Calculated properties

[r2SCAN+rVV10] K2PbSnIBrCl4 [P-1], (110) surface: γ_surf = 0.22 J m⁻²
[r2SCAN+rVV10] (10-10) Ba2CaB2N4 surface [R-3m, No. 166] (remark: may be polar): γ_surf = 1.15 J m⁻²
[DFT (r2SCAN)] Sc2Ir3Al9 [Cmcm], (001) surface: γ_surf = 1.91 J m⁻²
[DFT (r2SCAN)] (10-11) RbNbTe2 surface [P6_3/mmc, No. 194]: γ_surf = 0.30 J m⁻²
[r2SCAN+rVV10] (0001) ordered NaSe0.5S0.5 surface [P-6m2, No. 187]: γ_surf = 0.48 J m⁻²
[r2SCAN+rVV10] (110) Hg3Cd8MoAsTe8Se3 surface [P1, No. 1]: γ_surf = 0.34 J m⁻²
[DFT (PBEsol)] (102) SrMgCdP2 surface [P2_1/c, No. 14]: γ_surf = 0.57 J m⁻²
[DFT (r2SCAN)] (210) NaSbSe2 surface [Fd-3m, No. 227] (remark: perhaps lowered by a distortion): γ_surf = 0.20 J m⁻²
[DFT (r2SCAN)] (110) SrLaAlTiO6 surface [P4mm, No. 99]: γ_surf = 1.44 J m⁻²
[DFT (r2SCAN)] (0001) HfTaMn4 surface [P-6m2, No. 187]: γ_surf = 2.52 J m⁻²
[r2SCAN+rVV10] (0001) CsY2Te3 surface [P-6m2, No. 187]: γ_surf = 0.44 J m⁻²
[DFT (r2SCAN)] (110) Al2Se3 surface [Cmc2_1, No. 36]: γ_surf = 0.27 J m⁻²
[r2SCAN+rVV10] (11-20) BiSc3Ge12Se18 surface [R-3, No. 148]: γ_surf = 0.44 J m⁻²
[DFT (r2SCAN)] (10-1) ZnGaAl2SiN5 surface [P2_1, No. 4]: γ_surf = 2.20 J m⁻²
[DFT (r2SCAN)] (100) rock-salt BaO surface [Fm-3m, No. 225]: γ_surf = 0.39 J m⁻²
[r2SCAN+rVV10] (0001) MoN2 surface [P6_3/mmc, No. 194]: γ_surf = 2.49 J m⁻²
[DFT (r2SCAN)] (110) Au2NiAl surface [P4mm, No. 99], without spin polarization: γ_surf = 1.20 J m⁻²
[r2SCAN+D4] Ir3Pt2Bi2Sb4 [P-3m1], (0001) surface: γ_surf = 0.40 J m⁻²
[r2SCAN+rVV10] (001) NbOI3 surface [C2, No. 5]: γ_surf = 0.14 J m⁻²
[DFT (r2SCAN)] (001) La2Y5Hf6N15 surface [C2/m, No. 12]: γ_surf = 1.69 J m⁻²
[r2SCAN+rVV10] (10-12) KAu2 surface [P6/mmm, No. 191] (remark: perhaps lowered by a distortion): γ_surf = 0.52 J m⁻²
[DFT (PBEsol)] (100) CaTbFe2Si4 surface [Pm, No. 6], without spin polarization: γ_surf = 1.45 J m⁻²
[DFT (r2SCAN)] (101) MgHgSi2P4 surface [I-4, No. 82] (remark: may be polar): γ_surf = 0.96 J m⁻²
[DFT (r2SCAN)] (311) Zn6PtO8 surface [Fm-3m, No. 225] (remark: may be polar): γ_surf = 1.37 J m⁻²